Calculated properties

compound  system  functional  remark  log10 of the rate constant of the reaction from the adsorbed state in s⁻¹ (250 °C)
amorphous SiO₂ surface bearing 4.1 OH groups per nm²  reaction O-H* + Mo(PhEt)2 → O-Mo(PhEt)(PhEt·H)* (Mo(PhEt)2 = bis(ethylbenzene)molybdenum) at a full inhibitor layer of bis(dimethylamino)dimethylsilane (bound by SiMe2(NMe2)2 + H* → SiC4H12N* + C2H7N; 2.1 per nm²), 1.45 nm² supercell, gas pressure 10 Pa  transition-state theory on rev-vdW-DF2//r2SCAN+rVV10  not checked against measurements; one patch of a glass that a learned potential made; the slab has a lower form; with estimated vibrations  -10.2
amorphous HfO₂ surface bearing 6.7 OH groups per nm²  reaction [CH3S]* + HfCp(NMe2)3 → NMe2* + [CH3S]Hf(C5H5)(NMe2)2 (HfCp(NMe2)3 = (cyclopentadienyl)tris(dimethylamido)hafnium) at a full inhibitor layer of methanethiol (bound by MeSH + OH* → CH3S* + H2O; 3.3 per nm²), less one molecule per cell,, 1.19 nm² supercell, gas pressure 10 Pa  transition-state theory on ωB97M-V//r2SCAN+rVV10  not checked against measurements; one patch of a glass that a learned potential made; with estimated vibrations  -1.4
amorphous Si3N4 with 4.3 NH2 and 4.3 NH per nm²  reaction HCOOH → O2CH* + H* (by O-H scission, opening one of the surface's Si-N bonds), 1.16 nm² cell, gas at 10 Pa  transition-state theory on HSE06-D3(BJ)//r2SCAN+rVV10  r2SCAN+rVV10 missed its lab check on sticking probabilities; its edge-sharing tetrahedra may be unusually reactive; one patch of a glass that a learned potential made; the saddle may be that of another motion; the slab has a lower form; with estimated vibrations  8.9
amorphous Al₂O₃ surface bearing 7.2 OH groups per nm²  reaction [C5H7O2]* + Hf(NMe2)4 → NMe2* + [C5H7O2]Hf(NMe2)3* (Hf(NMe2)4 = tetrakis(dimethylamido)hafnium) at a full inhibitor layer of acetylacetone (enol) (bound by Hacac + OH* → C5H7O2* + H2O; 3.6 per nm²), 1.11 nm² supercell, gas pressure 10 Pa  transition-state theory on rev-vdW-DF2//r2SCAN+rVV10  not checked against measurements; a higher saddle may lie on the way; from a constrained structure, not a true saddle; one patch of a glass that a learned potential made; the slab has a lower form; with estimated vibrations  -3.0
clean W(110)  reaction [C3H7O]* + Hf(NMe2)4 → NMe2* + [C3H7O]Hf(NMe2)3 (Hf(NMe2)4 = tetrakis(dimethylamido)hafnium) at a full inhibitor layer of isopropanol (bound by iPrOH → C3H7O* + ½ H2; 4.0 per nm²), 1.48 nm² supercell, gas pressure 10 Pa  transition-state theory on optB88-vdW//r2SCAN+rVV10  not checked against measurements; a structure isn't fully relaxed; from a constrained structure, not a true saddle; includes a rearrangement of the surface; the top may be a constrained point on the way into the layer; with estimated vibrations  -13.9
clean Ru(0001)  reaction CCTBA → Co2(CO)6* + C6H10* (CCTBA = dicobalt hexacarbonyl tert-butylacetylene), 1.01 nm² supercell, gas pressure 10 Pa  transition-state theory on optB88-vdW//r2SCAN+rVV10  r2SCAN+rVV10 missed its lab check on sticking probabilities; a higher saddle may lie on the way; crowded by its periodic images; the adsorbed molecule has a nearly broken bond; the saddle covers only part of the step; the saddle may be that of another motion; with estimated vibrations  7.5